Calculated properties

Q: What does r2SCAN+rVV10 give for the La3PtSn(001) surface [Pnma]?
A: The WF is 2.48 eV.

Q: What does r²SCAN give for the (331) surface of ScPt2Sn [Fm-3m]?
A: The WF is 4.34 eV.